Simulation summary

(10-11)-oriented Fe6NbGe6 surface (P6/mmm), 7.7 Å thick film by PBE -> surface energy γ 1.37 J m-2
MgZnO2 (R-3m), (11-20) surface, 9.1 Å film by PBE -> E_vac − E_CBM 3.77 eV
(110)-oriented AlYLuMg surface (F-43m), 5.1 Å thick film by PBE -> E_vac − E_F 3.72 eV
NbTi5N6 (C2/m) by rev-vdW-DF2 -> electronic DOS in a window of about ±0.4 eV centered on the Fermi energy 0.411 states/eV per atom
HfTiMo2Si4 (Pmm2), Ge substituting for Si (next to 2 Hf, 3 Mo, 6 Si and 1 Ti), 12.5% Ge by rVV10 -> electronic DOS in a window of about ±0.4 eV centered on the Fermi energy 0.612 states/eV per atom
MnSeO4 (Cmcm), point defect Mn_Se^0, 36-atom supercell by RPBE (remark: not the ground state) -> total magnetization of the cell 31 μB, highest spin magnetic moment among all atomic sites 4.299 μB
(10-10)-oriented h-MgO surface (P63/mmc), 9.1 Å thick film by PBE -> surface energy γ 1.07 J m-2 [experimental value: MgO (phase not stated): surface energy 1.2 J/m² (single crystal, 77 K, approximate mean effective surface energy to initiate cleavage, pre-cracked and tested at -196 C, double-cantilever beam cleavage)]
(110)-oriented Ni4MoV surface (C2/m), 4.9 Å thick film by r2SCAN -> E_vac − E_F 4.35 eV
SnSSe (P3m1), point defect P_Se (site 2 of 3), 1 out of 12 by r2SCAN+D3(BJ) -> unit-cell parameter a 3.727 angstrom, lattice parameter c 18.41 angstrom, mean dopant-site bond length (CN = 3) 2.605 angstrom, relative change in volume per atom -0.401 %
ZnMg3O4 (Pm-3m), point defect Vac_Mg^0, 32-atom cell, chemical potentials of the pure elements by PBE -> ΔE_f 7.28 eV
Sb2Cl3I3 (P31m) by PBE+D3(BJ) -> incompressibility 11 GPa
ReNbSi (P-62m) by revPBE -> electronic DOS in a window of about ±0.4 eV centered on the Fermi energy 0.578 states/eV per atom
Ga6PAs5 (P3m1), neutral P-on-As antisite (site 1 of 5), 36-atom cell by PBEsol -> average outward displacement of the defect's nearest neighbors -0.068 angstrom, largest displacement of a host atom 0.074 angstrom
TaSi3C4 (Cm), point defect Vac_C^0 (site 3 of 4), 24-atom supercell by r2SCAN -> electronic DOS in a window of about ±0.4 eV centered on the Fermi energy 0.260 states/eV per atom
Al3GaIn2N6 (Cm) by revPBE+D3 -> theoretical maximum bandgap in the neighbourhood of the Fermi energy 1.795 eV, theoretical ε(lowest unoccupied) − ε(highest occupied) 1.795 eV
Pt2Mo-type VNi2 (Immm), (001) surface, 7.5 Å film by PBE (remark: doubtful: it includes the strain energy of another functional's geometry) -> surface energy γ 2.95 J m-2